Relaxed structures from a DFT study of these cases:
- C on Ga's site with added H near the interface of Al2O3 on GaN(0001)
- C on Ga's site near the interface of Al2O3 on GaN(0001)

They can include metastable forms and reference structures, such as a clean host or a free molecule. Learned potentials proposed many of the starting structures, and made any amorphous part.

A periodic cell (Al52CGa74H4N75O79, charge +4, net moment 1 μB), relaxed in r2SCAN:
285
Lattice="11.4785 0 0 -0.4415 11.47 0 -0.3313 -0.3754 23.6772" pbc="T T T"
N 7.879 5.489 0.041
N 0.818 10.085 0.044
N 8.764 2.453 0.102
N 2.54 4.005 0.094
N 10.973 4.784 0.147
N 6.56 0.171 0.236
N 0.356 1.692 0.197
N 4.767 6.258 0.175
N 6.983 8.545 0.157
N 3.932 9.358 0.216
N 1.703 7.059 0.266
N 10.064 7.827 0.283
N 9.178 10.897 0.259
Ga 5.185 1.484 0.672
Ga 2.176 2.195 0.702
Ga 7.375 3.733 0.667
Ga 2.571 10.628 0.736
Ga 8.32 0.731 0.836
Ga 10.49 3.008 0.774
Ga 4.328 4.467 0.754
Ga 1.242 5.246 0.815
Ga 9.588 6.005 0.802
Ga 6.573 6.744 0.772
Ga 3.501 7.567 0.822
Ga 0.356 8.354 0.822
Ga 5.699 9.828 0.829
Ga 10.983 11.341 0.776
Ga 8.705 9.088 0.859
N 5.202 1.461 2.67
N 2.12 2.22 2.686
N 10.511 2.986 2.737
N 7.407 3.74 2.679
N 4.312 4.504 2.727
N 6.535 6.797 2.742
N 2.562 10.644 2.712
N 10.956 11.391 2.74
N 8.298 0.707 2.775
N 1.233 5.281 2.767
N 9.617 6.026 2.764
N 3.443 7.576 2.77
N 0.357 8.341 2.776
N 8.727 9.103 2.798
N 5.665 9.872 2.772
Ga 3.45 0.965 3.323
Ga 0.362 1.715 3.341
Ga 5.651 3.236 3.327
Ga 0.813 10.132 3.336
Ga 6.521 0.203 3.359
Ga 8.733 2.498 3.365
Ga 2.555 3.996 3.364
Ga 10.946 4.764 3.389
Ga 7.843 5.511 3.357
Ga 4.768 6.287 3.358
Ga 1.682 7.061 3.382
Ga 10.051 7.815 3.361
Ga 6.962 8.577 3.394
Ga 3.889 9.372 3.35
Ga 9.174 10.893 3.364
N 6.526 0.211 5.329
N 3.435 0.979 5.306
N 0.35 1.7 5.346
N 8.743 2.49 5.341
N 5.642 3.262 5.301
N 2.523 4.02 5.344
N 7.843 5.546 5.325
N 4.74 6.327 5.329
N 10.043 7.835 5.347
N 3.873 9.39 5.325
N 0.799 10.139 5.315
N 9.17 10.889 5.346
N 10.939 4.77 5.364
N 1.65 7.093 5.374
N 6.956 8.608 5.354
Ga 11.374 -0.086 5.849
Ga 0.315 8.372 5.849
Ga 5.202 1.488 5.933
Ga 7.407 3.765 5.943
Ga 4.308 4.532 5.919
Ga 6.516 6.818 5.948
Ga 5.641 9.902 5.947
Ga 2.561 10.672 5.882
Ga 8.29 0.708 5.959
Ga 2.11 2.233 5.968
Ga 10.507 2.98 5.979
Ga 1.211 5.306 5.993
Ga 9.601 6.043 5.96
Ga 3.429 7.613 5.951
Ga 8.716 9.107 5.971
N 8.329 0.683 7.938
N 5.209 1.509 7.897
N 7.425 3.775 7.905
N 4.285 4.556 7.874
N 9.612 6.072 7.929
N 6.503 6.844 7.909
N 3.384 7.671 7.924
N 8.701 9.105 7.942
N 5.64 9.934 7.916
N 2.634 10.733 7.899
N 2.091 2.234 7.952
N 10.552 2.922 7.958
N 1.181 5.409 7.985
N 0.208 8.683 7.989
N -0.465 11.084 7.97
C 0.382 10.028 8.195
Ga 8.739 2.484 8.541
Ga 5.636 3.303 8.502
Ga 2.534 4.071 8.534
Ga 4.724 6.341 8.489
Ga 6.935 8.634 8.532
Ga 6.521 0.25 8.567
Ga 3.491 1.084 8.624
Ga 0.388 1.638 8.649
Ga 10.896 4.774 8.579
Ga 7.825 5.564 8.552
Ga 1.646 7.223 8.622
Ga 9.96 7.832 8.631
Ga 3.943 9.39 8.597
Ga 9.126 10.845 8.631
N 1.596 10.375 8.731
N 5.583 3.297 10.431
N 4.724 6.383 10.415
N 6.449 0.295 10.522
N 8.703 2.495 10.477
N 2.552 4.061 10.49
N 10.844 4.79 10.549
N 7.783 5.574 10.515
N 6.967 8.721 10.471
N 3.801 9.451 10.534
N 3.347 0.974 10.563
N 0.314 1.664 10.621
N 1.626 7.168 10.6
N 10.049 7.805 10.582
N 9.22 10.925 10.593
Ga 7.347 3.762 11.047
Ga 1.18 5.302 11.003
Ga 6.472 6.903 11.046
Ga 10.431 2.987 11.128
Ga 4.338 4.61 11.07
Ga 3.456 7.646 11.133
Ga 5.618 9.973 11.103
Ga 8.232 0.733 11.175
Ga 5.113 1.574 11.196
Ga 2.085 2.305 11.186
Ga 8.745 9.146 11.163
Ga 2.492 10.684 11.247
Ga 9.493 6.032 11.291
Ga 0.25 8.239 11.44
O 0.663 10.104 11.402
Ga 11.275 0.017 11.525
H 8.305 0.636 12.704
O 1.025 5.118 12.823
O 6.563 7.389 12.806
O 7.249 3.378 12.86
O 4.707 4.785 12.916
O 3.862 7.551 12.922
O 5.396 10.014 12.933
O 4.717 1.957 12.967
O 1.764 2.557 12.993
O 9.131 8.95 12.993
O 10.329 3.003 13.057
O 9.012 6.132 13.156
O 2.594 10.914 13.211
O 0.187 7.875 13.328
O -0.065 0.094 13.54
Al 8.101 7.64 13.646
Al 5.548 3.328 13.758
Al 0.412 3.678 13.768
Al 8.645 2.886 13.868
Al 3.999 6.079 13.925
Al 5.32 8.345 13.851
Al 0.816 6.368 14.04
Al 4.23 10.833 13.992
Al 1.153 11.14 14.276
Al 10.472 8.951 14.367
Al 2.769 2.486 14.459
O 8.577 1.277 14.715
O -0.355 5.202 14.821
O 2.425 6.18 14.774
Al 10.141 0.411 14.924
O 6.99 8.526 14.858
O 4.091 3.577 15.017
Al 9.286 5.687 14.959
O 4.317 9.407 15.031
O 5.219 0.593 15.133
O 5.095 6.821 15.052
O 6.623 2.922 15.201
O 8.959 3.954 15.176
O 9.648 7.548 15.201
O 0.595 9.736 15.233
O 1.32 3.269 15.298
O 9.4 10.188 15.256
O 2.222 0.957 15.356
Al 6.93 1.131 15.558
O 7.52 5.857 15.684
Al 7.921 9.566 15.976
Al 6.5 7.237 16.162
O 10.828 1.338 16.276
Al 7.469 4.113 16.321
O 7.001 10.961 16.388
Al 2.421 6.488 16.528
Al 1.014 2.002 16.61
Al -0.16 5 16.626
Al 4.349 3.961 16.746
Al 4.085 9.138 16.727
Al 4.654 0.874 16.811
O 0.733 6.445 16.838
O 2.554 8.239 16.777
Al 0.974 9.146 16.915
O 9.714 5.738 17.023
O 7.952 8.213 17.118
Al 9.608 7.535 17.178
O 6.276 1.45 17.278
O 3.815 2.354 17.328
O 5.949 4.452 17.388
O 3.244 5.209 17.411
O 5.315 7.989 17.359
O 10.781 8.876 17.415
O 0.008 3.447 17.455
O 4.022 10.738 17.53
Al 9.886 2.299 17.671
O 8.615 3.578 17.696
Al 7.285 0.256 17.996
O 8.844 0.926 18.244
O 1.599 1.406 18.214
O 1.599 9.85 18.468
Al 9.088 5.061 18.675
O 9.773 7.288 19.034
Al 3.307 2.314 19.073
Al 5.096 7.642 19.09
Al 10.311 9.248 19.144
Al 5.904 4.601 19.229
O 6.009 10.798 19.244
Al 1.583 -0.054 19.253
O 2.134 3.691 19.34
O -0.572 10.971 19.297
O 10.604 2.125 19.357
Al 0.324 3.418 19.41
O 10.757 4.925 19.402
Al 2.939 5.317 19.392
O 4.667 5.977 19.424
O 1.702 6.644 19.422
O 3.786 8.806 19.415
O 8.722 10.077 19.357
Al 4.186 10.635 19.448
Al 9.918 0.458 19.596
O 3.48 0.574 19.632
O 4.816 3.247 19.687
O 7.585 5.099 19.664
Al 1.984 8.439 19.671
Al -0.168 6.647 19.814
O 6.529 8.057 19.94
Al 7.164 9.639 19.877
O 0.182 8.498 20.109
O 1.63 -0.303 21.146
O 9.307 0.624 21.315
O 6.761 2.088 21.318
O 0.534 3.57 21.316
O 3.051 5.126 21.311
O 4.045 10.6 21.362
O 3.396 2.278 21.529
O 5.834 4.767 21.509
O 10.809 6.284 21.547
O 2.092 8.634 21.491
Al 5.263 2.93 21.563
O 9.002 3.84 21.575
O 7.27 9.729 21.641
Al 3.205 0.441 21.694
Al 7.635 5.106 21.651
O 8.045 6.888 21.714
O 4.856 7.623 21.745
O 10.055 9.249 21.733
Al 0.51 9.566 21.767
Al 8.372 2.122 21.887
Al 2.237 3.635 21.885
Al 10.634 4.501 21.95
Al 6.659 8.042 21.897
Al 4.495 5.881 21.988
Al 3.706 8.982 22.046
Al 9.653 7.507 22.124
Al 8.791 10.478 22.106
H 6.259 -0.24 22.891
H 0.009 1.309 22.851
H 1.374 6.705 22.921
N 5.276 2.863 23.643
N 3.117 0.514 23.66

A periodic cell (Al52CGa74H4N75O79, charge +4, net moment 1 μB), relaxed in r2SCAN:
285
Lattice="11.4785 0 0 -0.4415 11.47 0 -0.3313 -0.3754 23.6772" pbc="T T T"
N 7.88 5.5 0.04
N 0.82 10.1 0.032
N 8.761 2.463 0.097
N 2.546 4.02 0.081
N 10.972 4.8 0.134
N 6.561 0.179 0.235
N 0.357 1.717 0.167
N 4.774 6.268 0.173
N 1.709 7.07 0.248
N 6.986 8.554 0.156
N 3.942 9.366 0.205
N 9.171 10.907 0.244
N 10.062 7.84 0.273
Ga 5.191 1.495 0.665
Ga 2.18 2.21 0.679
Ga 7.376 3.745 0.666
Ga 4.333 4.478 0.749
Ga 2.584 10.641 0.706
Ga 10.975 11.367 0.736
Ga 8.32 0.742 0.832
Ga 10.487 3.027 0.758
Ga 1.243 5.256 0.797
Ga 9.59 6.018 0.795
Ga 6.578 6.756 0.776
Ga 3.506 7.576 0.809
Ga 0.358 8.36 0.798
Ga 5.704 9.836 0.829
Ga 8.708 9.1 0.854
N 11.387 -0.037 2.692
N 5.212 1.475 2.666
N 2.128 2.241 2.662
N 10.505 3.011 2.719
N 7.41 3.754 2.68
N 4.322 4.519 2.721
N 1.235 5.292 2.746
N 6.543 6.814 2.748
N 2.587 10.666 2.677
N 8.298 0.718 2.774
N 9.619 6.043 2.756
N 3.451 7.586 2.757
N 0.363 8.356 2.75
N 8.733 9.119 2.795
N 5.671 9.881 2.778
Ga 0.814 10.173 3.232
Ga 3.456 0.989 3.295
Ga 0.366 1.752 3.305
Ga 5.656 3.248 3.329
Ga 3.892 9.377 3.332
Ga 6.524 0.213 3.365
Ga 8.735 2.51 3.362
Ga 2.562 4.017 3.351
Ga 10.948 4.784 3.381
Ga 7.85 5.523 3.361
Ga 4.777 6.301 3.359
Ga 1.689 7.067 3.358
Ga 10.057 7.828 3.352
Ga 6.973 8.593 3.408
Ga 9.181 10.909 3.351
N 0.808 10.229 5.161
N 6.526 0.212 5.339
N 3.436 1.009 5.293
N 0.358 1.764 5.302
N 8.742 2.492 5.338
N 5.643 3.264 5.306
N 2.536 4.05 5.325
N 7.853 5.554 5.33
N 4.751 6.343 5.331
N 1.651 7.099 5.339
N 10.073 7.851 5.343
N 3.86 9.389 5.331
N 9.193 10.903 5.348
N 10.939 4.79 5.355
N 6.974 8.629 5.375
Ga 0.363 8.451 5.732
Ga -0.08 -0.018 5.765
Ga 2.553 10.696 5.759
Ga 5.2 1.49 5.945
Ga 7.408 3.769 5.947
Ga 4.317 4.546 5.921
Ga 8.299 0.707 5.967
Ga 2.112 2.276 5.956
Ga 10.5 3.008 5.972
Ga 1.21 5.317 5.991
Ga 9.614 6.063 5.972
Ga 6.528 6.829 5.955
Ga 3.411 7.6 5.958
Ga 8.754 9.113 5.986
Ga 5.629 9.904 5.962
N 0.519 9.155 7.583
N 8.351 0.633 7.944
N 5.137 1.448 7.909
N 2.101 2.294 7.93
N 10.52 2.937 7.949
N 7.397 3.733 7.908
N 4.306 4.563 7.875
N 9.581 6.026 7.938
N 6.521 6.853 7.914
N 3.341 7.616 7.931
N 5.522 9.911 7.931
C 0.86 10.509 7.915
N 2.194 10.753 7.944
N 0.239 -0.127 7.974
N 1.183 5.309 7.982
N 8.775 9.094 7.961
Ga 8.728 2.453 8.543
Ga 5.605 3.259 8.5
Ga 2.567 4.057 8.545
Ga 4.745 6.348 8.494
Ga 6.933 8.658 8.527
Ga 6.5 0.216 8.56
Ga 3.371 1.032 8.609
Ga 0.402 1.748 8.649
Ga 10.88 4.756 8.594
Ga 7.805 5.527 8.559
Ga 3.745 9.378 8.569
Ga 9.255 10.834 8.623
Ga 1.676 7.019 8.727
Ga 9.947 7.735 8.736
N 0.305 8.393 8.663
N 5.575 3.274 10.427
N 4.738 6.372 10.42
N 6.448 0.274 10.508
N 8.7 2.465 10.482
N 2.569 4.028 10.507
N 7.774 5.54 10.525
N 6.961 8.721 10.464
N 3.744 9.439 10.516
N 3.328 0.941 10.564
N 0.321 1.683 10.629
N 10.838 4.765 10.57
N 9.263 10.905 10.578
N 1.668 7.056 10.7
N 9.987 7.741 10.675
Ga 7.338 3.729 11.044
Ga 6.484 6.894 11.046
Ga 10.42 2.967 11.149
Ga 4.347 4.598 11.076
Ga 1.181 5.229 11.057
Ga 5.59 9.955 11.07
Ga 8.239 0.695 11.161
Ga 5.109 1.55 11.174
Ga 2.092 2.287 11.213
Ga 3.462 7.618 11.154
Ga 8.739 9.138 11.182
Ga 9.475 5.987 11.343
Ga 0.262 8.225 11.347
O 0.701 10.106 11.332
Ga 2.517 10.681 11.33
Ga 11.308 0.009 11.503
H 8.312 0.549 12.688
O 6.573 7.39 12.805
O 7.245 3.361 12.859
O 4.703 4.77 12.926
O 1.014 5.069 12.864
O 3.884 7.551 12.934
O 5.369 10.005 12.905
O 4.742 1.918 12.952
O 1.759 2.526 13.022
O 9.109 8.962 13.016
O 10.316 2.986 13.08
O 8.992 6.106 13.195
O 2.594 10.91 13.249
O 0.181 7.876 13.301
O -0.055 0.074 13.534
Al 8.104 7.633 13.659
Al 5.544 3.302 13.753
Al 0.393 3.658 13.802
Al 8.631 2.887 13.886
Al 4.002 6.075 13.931
Al 5.328 8.342 13.85
Al 0.804 6.372 14.024
Al 4.246 10.838 13.998
Al 1.145 11.136 14.303
Al 10.475 8.943 14.351
Al 2.748 2.479 14.493
O 8.57 1.267 14.705
O -0.359 5.208 14.843
O 2.418 6.186 14.768
Al 10.139 0.408 14.916
O 6.988 8.522 14.865
O 4.09 3.55 15.021
Al 9.284 5.683 14.989
O 4.34 9.411 15.034
O 5.218 0.597 15.142
O 5.097 6.812 15.061
O 6.628 2.918 15.2
O 8.958 3.947 15.198
O 9.647 7.549 15.209
O 0.598 9.722 15.24
O 1.313 3.267 15.324
O 9.409 10.187 15.263
O 2.208 0.951 15.386
Al 6.931 1.127 15.56
O 7.52 5.855 15.711
Al 7.927 9.567 15.974
Al 6.499 7.238 16.17
O 10.819 1.343 16.272
Al 7.461 4.109 16.333
O 7.001 10.959 16.387
Al 2.422 6.491 16.522
Al 1.002 1.997 16.628
Al -0.155 5.01 16.642
Al 4.344 3.956 16.748
Al 4.09 9.14 16.726
Al 4.655 0.877 16.821
O 2.561 8.241 16.776
O 0.74 6.451 16.863
Al 0.974 9.136 16.919
O 9.717 5.744 17.036
O 7.952 8.22 17.125
Al 9.607 7.542 17.183
O 6.279 1.451 17.282
O 3.811 2.352 17.34
O 5.942 4.443 17.391
O 3.242 5.21 17.405
O 5.316 7.992 17.363
O 10.782 8.878 17.425
O 0 3.451 17.465
O 4.023 10.738 17.532
Al 9.878 2.307 17.674
O 8.607 3.583 17.71
Al 7.287 0.254 17.994
O 8.844 0.927 18.24
O 1.588 1.415 18.233
O 1.601 9.852 18.468
Al 9.086 5.066 18.682
O 9.772 7.294 19.043
Al 3.309 2.32 19.087
Al 5.097 7.644 19.091
Al 5.904 4.605 19.228
Al 10.31 9.252 19.15
O 6.01 10.797 19.241
Al 1.582 -0.054 19.254
O 2.134 3.699 19.344
O -0.573 10.974 19.301
O 10.596 2.129 19.361
Al 0.323 3.417 19.411
O 10.756 4.928 19.412
Al 2.939 5.324 19.388
O 4.666 5.979 19.419
O 1.704 6.649 19.427
O 3.789 8.808 19.42
O 8.721 10.083 19.359
Al 4.189 10.636 19.445
Al 9.917 0.461 19.593
O 3.484 0.576 19.63
O 4.82 3.251 19.69
O 7.581 5.109 19.665
Al 1.987 8.443 19.672
Al -0.165 6.653 19.814
O 6.533 8.054 19.937
Al 7.164 9.635 19.87
O 0.185 8.504 20.112
O 1.634 -0.297 21.142
O 9.302 0.631 21.31
O 6.758 2.09 21.315
O 0.533 3.572 21.315
O 3.054 5.136 21.308
O 4.052 10.606 21.358
O 3.394 2.287 21.514
O 5.835 4.772 21.509
O 10.812 6.295 21.546
O 2.097 8.642 21.49
Al 5.266 2.937 21.561
O 8.998 3.847 21.57
Al 7.634 5.113 21.649
O 7.262 9.732 21.634
Al 3.211 0.449 21.681
O 8.045 6.894 21.712
O 4.861 7.626 21.74
O 10.051 9.258 21.724
Al 0.512 9.573 21.758
Al 8.37 2.128 21.881
Al 2.239 3.646 21.873
Al 10.632 4.511 21.936
Al 6.66 8.046 21.895
Al 4.499 5.886 21.986
Al 3.714 8.988 22.035
Al 9.652 7.516 22.115
Al 8.783 10.484 22.093
H 0.011 1.349 22.822
H 6.261 -0.237 22.89
H 1.386 6.715 22.904
N 3.125 0.53 23.644
N 5.279 2.874 23.639

A periodic cell (Al52CGa74H4N75O79, charge +4, net moment 1 μB), relaxed in r2SCAN:
285
Lattice="11.4785 0 0 -0.4415 11.47 0 -0.3313 -0.3754 23.6772" pbc="T T T"
N 7.88 5.488 0.035
N 0.819 10.083 0.046
N 8.76 2.45 0.093
N 2.543 4.003 0.08
N 10.972 4.784 0.136
N 6.56 0.166 0.23
N 0.354 1.686 0.194
N 4.772 6.255 0.167
N 6.986 8.544 0.154
N 3.934 9.356 0.215
N 1.704 7.058 0.257
N 10.066 7.828 0.281
N 9.181 10.896 0.265
Ga 5.186 1.479 0.665
Ga 2.179 2.194 0.684
Ga 7.373 3.732 0.659
Ga 4.331 4.464 0.744
Ga 2.57 10.622 0.738
Ga 8.317 0.73 0.832
Ga 10.485 3.009 0.758
Ga 1.243 5.241 0.8
Ga 9.589 6.004 0.795
Ga 6.575 6.744 0.77
Ga 3.503 7.561 0.813
Ga 0.36 8.351 0.824
Ga 5.7 9.825 0.829
Ga 10.987 11.335 0.786
Ga 8.706 9.085 0.86
N 5.199 1.454 2.66
N 2.125 2.219 2.661
N 10.501 2.99 2.718
N 7.403 3.737 2.67
N 4.318 4.5 2.714
N 1.235 5.269 2.747
N 6.54 6.798 2.738
N 2.557 10.633 2.715
N 8.29 0.706 2.772
N 9.616 6.026 2.754
N 3.449 7.566 2.755
N 0.362 8.334 2.776
N 8.73 9.101 2.797
N 5.667 9.866 2.771
N 10.962 11.388 2.76
Ga 3.444 0.958 3.312
Ga 0.366 1.738 3.306
Ga 5.648 3.227 3.321
Ga 2.562 3.991 3.347
Ga 7.843 5.507 3.348
Ga 3.89 9.358 3.346
Ga 6.511 0.198 3.36
Ga 8.727 2.497 3.356
Ga 10.946 4.767 3.372
Ga 4.774 6.282 3.351
Ga 1.691 7.044 3.371
Ga 10.055 7.812 3.364
Ga 6.967 8.577 3.4
Ga 0.816 10.113 3.359
Ga 9.162 10.892 3.354
N 6.507 0.202 5.33
N 3.418 0.973 5.281
N 0.349 1.751 5.301
N 8.732 2.488 5.333
N 5.637 3.246 5.295
N 2.539 4.008 5.323
N 10.937 4.777 5.345
N 7.841 5.536 5.315
N 4.757 6.317 5.32
N 1.671 7.053 5.337
N 10.048 7.83 5.339
N 3.873 9.366 5.309
N 9.163 10.904 5.346
N 6.973 8.614 5.364
N 0.781 10.122 5.371
Ga 11.373 -0.026 5.729
Ga 5.175 1.477 5.935
Ga 7.393 3.761 5.938
Ga 4.315 4.527 5.912
Ga 9.595 6.043 5.947
Ga 6.527 6.818 5.942
Ga 3.433 7.59 5.944
Ga 0.339 8.308 5.891
Ga 2.57 10.659 5.894
Ga 8.266 0.712 5.953
Ga 2.112 2.233 5.953
Ga 10.488 3.002 5.959
Ga 1.221 5.276 5.972
Ga 8.743 9.113 5.971
Ga 5.629 9.888 5.956
N 2.783 10.758 7.816
N 8.252 0.711 7.935
N 5.145 1.499 7.902
N 2.075 2.243 7.943
N 10.482 2.998 7.942
N 7.388 3.769 7.901
N 4.3 4.556 7.868
N 9.575 6.047 7.916
N 6.533 6.853 7.904
N 3.406 7.614 7.919
N 0.32 8.184 7.921
N 5.624 9.905 7.929
N 11.323 0.06 7.956
N 1.195 5.283 7.966
N 8.79 9.144 7.959
C 0.046 10.494 8.211
Ga 8.698 2.501 8.546
Ga 5.611 3.281 8.502
Ga 2.57 4.035 8.535
Ga 4.76 6.337 8.486
Ga 6.964 8.642 8.522
N 0.585 9.461 8.488
Ga 6.451 0.24 8.557
Ga 3.402 1.014 8.619
Ga 10.877 4.799 8.576
Ga 7.812 5.547 8.551
Ga 1.716 7.024 8.621
Ga 9.984 7.766 8.64
Ga 3.858 9.374 8.579
Ga 0.355 1.883 8.687
Ga 9.005 10.912 8.689
N 5.58 3.292 10.433
N 4.744 6.378 10.415
N 6.433 0.289 10.514
N 8.693 2.497 10.486
N 2.564 4.051 10.498
N 7.79 5.573 10.518
N 6.982 8.728 10.465
N 3.777 9.44 10.537
N 3.318 0.959 10.577
N 0.306 1.716 10.639
N 10.842 4.8 10.553
N 1.65 7.129 10.607
N 10.059 7.811 10.589
N 9.216 10.945 10.619
Ga 1.185 5.282 11.018
Ga 6.485 6.908 11.043
Ga 7.337 3.768 11.054
Ga 4.345 4.61 11.075
Ga 3.465 7.63 11.134
Ga 5.607 9.963 11.085
Ga 8.2 0.745 11.197
Ga 5.1 1.569 11.184
Ga 2.091 2.31 11.215
Ga 10.406 3.011 11.157
Ga 8.758 9.149 11.167
Ga 9.498 6.042 11.302
Ga 2.533 10.686 11.324
Ga 0.281 8.245 11.406
O 0.694 10.132 11.364
Ga 11.29 0.04 11.52
H 8.244 0.634 12.724
O 1.023 5.104 12.834
O 6.571 7.395 12.803
O 7.247 3.389 12.866
O 4.703 4.777 12.925
O 3.872 7.549 12.925
O 5.389 10.013 12.921
O 4.736 1.937 12.963
O 1.762 2.552 13.021
O 9.135 8.954 12.996
O 10.319 3.008 13.077
O 9.015 6.134 13.164
O 0.2 7.885 13.309
O 2.603 10.915 13.251
O -0.057 0.095 13.537
Al 8.106 7.644 13.649
Al 5.547 3.317 13.76
Al 0.405 3.681 13.788
Al 5.326 8.346 13.848
Al 8.631 2.895 13.888
Al 4.005 6.08 13.928
Al 0.819 6.375 14.03
Al 4.253 10.84 14.004
Al 1.151 11.147 14.299
Al 10.478 8.953 14.359
Al 2.756 2.493 14.491
O 8.579 1.279 14.72
O -0.351 5.213 14.826
O 2.427 6.182 14.772
Al 10.143 0.416 14.928
O 6.995 8.53 14.858
O 4.097 3.563 15.027
Al 9.291 5.693 14.97
O 4.338 9.411 15.037
O 5.226 0.601 15.146
O 5.101 6.822 15.054
O 6.637 2.924 15.202
O 8.966 3.96 15.191
O 9.657 7.554 15.201
O 0.596 9.734 15.238
O 1.315 3.281 15.32
O 9.406 10.192 15.255
O 2.21 0.964 15.379
Al 6.937 1.134 15.569
O 7.525 5.862 15.691
Al 7.927 9.571 15.976
Al 6.504 7.242 16.164
O 10.826 1.343 16.281
Al 7.472 4.12 16.332
O 7.007 10.964 16.393
Al 2.426 6.49 16.526
Al 1.008 2.005 16.628
Al -0.152 5.004 16.631
Al 4.092 9.139 16.73
Al 4.66 0.878 16.825
Al 4.353 3.959 16.756
O 0.74 6.449 16.846
O 2.56 8.242 16.772
Al 0.976 9.14 16.919
O 9.722 5.744 17.021
O 7.957 8.217 17.117
Al 9.612 7.538 17.178
O 6.282 1.454 17.288
O 3.815 2.353 17.339
O 5.951 4.451 17.393
O 3.247 5.211 17.41
O 5.321 7.99 17.362
O 10.783 8.877 17.42
O 0.005 3.451 17.464
O 4.028 10.738 17.533
Al 9.882 2.31 17.681
O 8.616 3.591 17.708
Al 7.289 0.257 18.003
O 8.845 0.932 18.248
O 1.595 1.412 18.229
O 1.601 9.849 18.468
Al 9.093 5.081 18.681
O 9.771 7.278 19.034
Al 3.309 2.314 19.087
Al 5.1 7.643 19.093
Al 10.313 9.252 19.146
Al 5.909 4.604 19.236
O 6.012 10.797 19.248
Al 1.585 -0.055 19.256
O 2.136 3.695 19.341
O -0.57 10.972 19.298
O 10.603 2.127 19.363
Al 0.327 3.418 19.413
O 10.762 4.927 19.407
Al 2.942 5.32 19.391
O 4.669 5.979 19.424
O 1.706 6.646 19.423
O 3.788 8.805 19.414
O 8.723 10.079 19.351
Al 4.19 10.632 19.45
Al 9.921 0.46 19.597
O 3.483 0.569 19.63
O 4.82 3.248 19.688
O 7.588 5.111 19.665
Al 1.986 8.44 19.673
Al -0.163 6.648 19.815
O 6.533 8.059 19.941
Al 7.169 9.639 19.88
O 0.182 8.497 20.108
O 1.631 -0.305 21.146
O 9.31 0.623 21.315
O 6.762 2.083 21.306
O 0.535 3.569 21.313
O 3.055 5.127 21.307
O 4.048 10.597 21.361
O 3.393 2.274 21.515
O 5.838 4.765 21.501
O 10.812 6.287 21.547
O 2.093 8.635 21.491
Al 5.268 2.926 21.559
O 9.001 3.84 21.569
Al 7.638 5.109 21.65
O 7.276 9.729 21.642
Al 3.207 0.437 21.692
O 8.049 6.891 21.714
O 4.859 7.623 21.741
O 10.057 9.252 21.731
Al 0.511 9.566 21.77
Al 8.372 2.121 21.88
Al 2.24 3.636 21.875
Al 10.633 4.502 21.94
Al 6.662 8.043 21.897
Al 4.5 5.88 21.982
Al 3.708 8.981 22.046
Al 9.656 7.509 22.124
Al 8.796 10.48 22.112
H 0.001 1.291 22.849
H 6.26 -0.248 22.886
H 1.371 6.708 22.913
N 5.277 2.859 23.632
N 3.118 0.508 23.654
